{"compound": "hexagonal Cu3NiO5 (copper nickel oxide)", "space_group": "#194", "method": "r2SCAN+U", "density [g/cm³]": 5.82, "energy above competing phases [meV/atom]": 142, "states at Fermi level [per eV per atom]": 0.32}
{"compound": "tetragonal BeMnO2 (beryllium manganese oxide)", "space_group": "#122", "method": "r2SCAN+U", "density [g/cm³]": 4.21, "energy above competing phases [meV/atom]": 64}